First-principles data

ωB97M-V//ωB97X-D3(BJ) gives gaseous ZrMe⁺ (cation of: methylzirconium) a ground-state spin multiplicity of 3.
optB88-vdW//rev-vdW-DF2 gives SiF-covered Si-terminated TaSi2(10-12) (simulation cell of 1.53 nm² in the surface plane) (remark: not checked against measurements; the surface itself rearranges; at best metastable in rev-vdW-DF2) a mean formation energy per adsorbate (12.4 per nm², against HF(g), SiH4(g) and H2(g)) of -1.17 eV.
HISS predicts that the B–vacancy complex (B_Ga–v_Ga) in wurtzite GaN (net magnetization 3 μB (q = 0), 2 μB (q = -1), metastable geometry for q = -1) (remark: the spin is unsure; from an extrapolated curve; such barriers missed their lab check, and real ones can be far lower) has a classical capture barrier from the configuration-coordinate curves (electron capture at charge 0) of 0.73 eV and a classical capture barrier from the configuration-coordinate curves (hole capture at charge -1) of 0.61 eV.
optB88-vdW//rev-vdW-DF2 gives the reaction Si(CH3)(OCH(CH2N(CH3)2)(CH3))* → SiOCH(CH2N(CH3)2)(CH3)* + CH3* on Cu(111) (remark: not checked against measurements) a reaction energy (each species adsorbed separately) of 1.17 eV.
rev-vdW-DF2 predicts that Mo(NH)I4 adsorbed on Mo/N-terminated β-Mo2N(001) (remark: a pose with a barely broken bond is lower; close to its periodic image, so may depend on the cell's size; some starts fell apart, so it may be short-lived) has a shortest bond from adsorbate Mo to surface N of 2.16 Å, a shortest bond from adsorbate Mo to surface Mo of 2.60 Å, a shortest bond from adsorbate I to surface Mo of 2.81 Å, a shortest bond from adsorbate N to surface Mo of 1.97 Å, a longest Mo-I bond length within the adsorbate of 3.15 Å and a Mo-N bond length within the adsorbate of 1.95 Å.
CCSD(T)//PBE0-D3(BJ) predicts that the gas-phase reaction BMe2(NHMe) → BHMe2 + HN=CH2 (remark: not checked against measurements) has a reaction enthalpy at 298 K of 241.2 kJ/mol.
LAK on r2SCAN geometries predicts that an O atom (neighbours Ga at 1.88 Å (which has 4 O), Ga at 1.89 Å (4 O), In at 2.17 Å (5 O); H at 2.22 Å; 2.22 Å from the defect) at interstitial H (charge 0; as H on metal; nearest metals Zn at 1.8 Å, Ga at 2.1 Å, Ga at 2.4 Å, Ga at 2.6 Å and Ga at 3.3 Å) in amorphous InGaZnO4 (cooled at 3 K/ps) (remark: a learned potential made the glass; the structure isn't a minimum in HSE06; this form is never the stable one in HSE06) has an isotropic ¹⁷O hyperfine coupling of -40.5 MHz, a principal ¹⁷O hyperfine value (smallest in size) of -27.1 MHz, a principal ¹⁷O hyperfine value (middle in size) of -27.3 MHz and a principal ¹⁷O hyperfine value (largest in size) of -67.1 MHz.
r2SCAN+rVV10 predicts that the band of the rock of CH3 bonded to Si (the highest in wavenumber of 3 such; 3 modes per cell) at the reacting site after the step SiMe3(NMe2) → SiMe3* + NMe2* on bare monoclinic HfO2(-111) (1.3 nm² cell) (remark: the product may have lower forms) has a share of the named motion in the band of 70 %.
DFT (r2SCAN) predicts that an O atom (bonded to 2 In and 1 Ga; 3.83 Å from the defect) at an O vacancy holding one H (charge +1; as H on metal; the missing O was bonded to 3 In and 1 Ga; nearest metals Ga at 1.8 Å, In at 2.3 Å, In at 2.4 Å, In at 2.8 Å and In at 3.7 Å) in indium gallium oxide (amorphous, 3 In per 1 Ga) (remark: not checked against measurements; a learned potential made the glass; without the cell's charged background, about 0.2 eV higher per unit of positive charge; with the core hole its sign may differ) has an initial-state O 1s binding-energy shift (relative to its element's mean in the defect-free film) of 0.40 eV and an initial-state O 1s binding-energy shift (relative to the same atom without the defect) of -0.04 eV.
r2SCAN+rVV10 gives the etch step (*Ge)2(*GeF)SiF + F(g) → (*Ge)2SiF2 + *GeF• (F• breaking the Si-Ge dimer bond, from the Si side; Ge in place of three of the site's Si neighbours) on Si(100) 2×1 with both atoms of every dimer bearing one F (lateral cell area of 1.18 nm²) (remark: not checked against measurements) a reaction energy (from the separated reactants to the product) of -4.44 eV.
ωB97M-V//ωB97X-D3(BJ) gives formation of the Nb(SH)⁻ product ion from gas-phase Nb(SH)2⁻ by SH loss (remark: not checked against measurements; a ground state's spin is unsure) a dissociation energy at 0 K of 4.20 eV.
DFT-LDA predicts that polar o-Hf0.5Zr0.5O2 with 12.5% of the cations replaced by Sc and 3.12% of the O sites left vacant as compensation ((111) epitaxial film, -2% biaxial strain, alloy modeled by one Hf14Zr14Sc4O62 SQS) (remark: not checked against measurements; the polar phase is strongly distorted) has a mean static permittivity (at fixed strain) of 39.2, a static permittivity normal to the film (at fixed strain) of 36.0, a mean optical permittivity of 5.25, a static permittivity along the long axis a (at fixed strain) of 21.8, a static permittivity along b (at fixed strain) of 30.5 and a static permittivity along the polar axis c (at fixed strain) of 65.3.
rev-vdW-DF2 gives solid Mo(C5H4tBu)2Cl2 (molecular crystal, space group P21) a mean Mo-Cl bond length of 2.504 Å, a mean Mo-C bond length of 2.329 Å, a shortest intermolecular Cl-H contact of 2.45 Å, a shortest intermolecular C-H contact of 2.66 Å and a shortest intermolecular H-H contact of 2.16 Å.
PBE0-D3(BJ) gives the gas-phase reaction ZnF2 + H2O → ZnF(OH) + HF (remark: not checked against measurements) a reaction enthalpy at 298 K of 23.3 kJ/mol and a reaction entropy at 298 K and 1 bar of 9 J/(mol K).
PBEsol on r2SCAN+rVV10 geometries gives a (001)-oriented SrRuO3/P4mm-BaTiO3/SrRuO3 heterostructure with SrO-terminated electrodes under short-circuit boundary conditions (25 cation layers, TiO2-terminated, cubic perovskite SrRuO3 strained to match the film, abrupt interfaces, single domain) (remark: not checked against measurements; a band edge is near the Fermi level in r2SCAN+rVV10, so carriers may spill into the film) an out-of-plane electric field in the film (negative if it opposes the polarization) of -1.7 MV/cm.
scalar-relativistic r2SCAN gives the Sr + Bi system (two neutral atoms in free space) (screened-to-unscreened ratio of the internuclear potential, for the lowest state found) (remark: not checked against measurements) a screening function (0.35 Å apart) of 0.0823, a screening function (0.4 Å apart) of 0.0649, a screening function (0.45 Å apart) of 0.0513, a screening function (0.5 Å apart) of 0.0408, a screening function (0.6 Å apart) of 0.0270 and a screening function (0.7 Å apart) of 0.0187.
HSE06 ΔSCF on r2SCAN geometries gives H at an interstitial site in alpha-quartz SiO2 in No. 154 (charge -1, atom: Si with 1 H at 1.51 Å and 4 O at 1.67 to 1.75 Å, 1.5 Å from the defect) (remark: such values missed their lab check; the frozen core may make Si's shifts 10 to 20% too large) a core-level Si 2p binding-energy shift (relative to the perfect crystal) of -2.39 eV.
RPBE//r2SCAN+rVV10 predicts that the etch step HCl(g) → Cl (on 1 Al) + H (on 3 Al) (HCl breaking its H-Cl bond) on clean Al(111) (lateral cell area of 1.10 nm²) (remark: not checked against measurements) has an activation barrier (from the adsorbed state) of 0.38 eV, a transition-state energy (relative to the separated reactants) of 0.39 eV and a reverse barrier of 1.06 eV.
RPBE//rev-vdW-DF2 gives CH3C(CH3)NH adsorbed on W(110) (remark: the same calculation in rev-vdW-DF2 missed its lab check on binding energies) a harmonic free energy of adsorption at 10 Pa (200 °C) of 0.37 eV, a harmonic free energy of adsorption at 10 Pa (300 °C) of 0.66 eV and a harmonic free energy of adsorption at 10 Pa (400 °C) of 0.95 eV.
PBE0-D3(BJ)/SMD//B3LYP-D4 predicts that the aqueous oxidation of the Si-Si bond of Si(OSiH3)2(SiH3)-SiH3 (a cluster model of silicon under its native oxide) by H2O2 (3 further explicit waters, etchant at 1 mol/L, multistep oxidation) (remark: this method missed its lab check; in ωB97M-V/SMD it lies below a neighboring minimum, so is no barrier from that side) has a Gibbs energy of the first transition state relative to the separated reactants (Si-O forms and H transfer, 25 °C) of 65.8 kJ/mol.
LAK on r2SCAN geometries gives an O atom (bonded to 3 In; 2.86 Å from the defect) at an O vacancy holding one H (charge -1; as H on metal; the missing O was bonded to 3 In; nearest metals In at 2.1 Å, In at 2.2 Å, In at 2.4 Å, Ga at 2.9 Å and In at 3.5 Å) in amorphous In-Ga-Zn-O (In:Ga:Zn = 10:1:1) (remark: such values missed their lab check; a learned potential made the glass; it may ionize in a larger cell; metals trap two of the electrons, and in HSE06 such forms are almost never as stable as charge +1; includes a lasting rearrangement of the glass) a quadrupole coupling C_Q of ¹⁷O of 5.48 MHz.
HSE06 ΔSCF on r2SCAN+rVV10 geometries gives an Al atom (in AlCl2; bonded to 2 Cl, and to 2 N of the surface) of the adsorbed product of the step N-H* + AlCl3 → N-AlCl2* + HCl on AlN(10-10), with one NH2 on each top Al and one H on each top N (coverage 1.08 per nm²) (remark: its lab check passed, but had no case like this; the product may have lower forms) a core-level Al 2p3/2 binding-energy shift (relative to the substrate's own line) of 1.45 eV.
r2SCAN+rVV10 predicts that HF on hydroxylated α-Al2O3 (1-102) with 4.1 on-top OH and 4.1 bridging OH groups per nm² (coverage 0.82 per nm², reacted: split into F (on Al) and H (on O), 1 F-H bond opened) has a shortest bond from adsorbate F to surface Al of 1.75 Å, a shortest bond from adsorbate H to surface O of 0.98 Å and a shortest hydrogen bond (O-H···F, from the surface's H to the acceptor) of 1.79 Å.
rev-vdW-DF2 on r2SCAN+rVV10 geometries predicts that the reaction Ta-N + HF → Ta-F + H-N of one molecule with one Ta-N bond in amorphous Ta3N5 (at one 1.91 Å bond picked as typical, with the attacked Ta bonded to 5 N, and the leaving N to 3 Ta at angles of 118° and 127° to the bond) (remark: the same calculation in r2SCAN+rVV10 missed its lab check on reaction energies; a learned potential made the glass; other bonds change too; the search is unsure in glasses with a metal; the molecule splits at another bond first; the attacked bond doesn't fully break) has a reaction energy (from the free gas and the empty glass, negative if favourable) of -0.09 eV.